DFT results

Crystal, Functional, Remark, Reaction energy for separately adsorbed reactants and products [eV]
conversion of the ring species cyclo[C(CH3)CH(O)CHCHCH]* to cyclo[C(CH3)CH(O)CHCCH]* with release of H* onto Ir(100), RPBE//rev-vdW-DF2, not checked against measurements, 0.35
the reaction ZrHI3* + H* → ZrI3* + H2* on Al-terminated D023-ZrAl3(110), rev-vdW-DF2, this method puts whole depositions too far uphill, 0.96
"loss of the CH3CH(CH3)NC(CH3)NC(CH3)CH3 ligand from adsorbed Cu(CH3CH(CH3)NC(CH3)NC(CH3)CH3), leaving Cu* and CH3CH(CH3)NC(CH3)NC(CH3)CH3* on Al/Cu-terminated θ-CuAl2(101)", r2SCAN+rVV10//rev-vdW-DF2, this method puts whole depositions too far uphill, -0.42
Al(N(CH3)2)(Cp)* → Al(Cp)* + N(CH3)2* at the Al-terminated Ni2Al3(10-11) surface, r2SCAN+rVV10//rev-vdW-DF2, this method puts whole depositions too far uphill, 0.04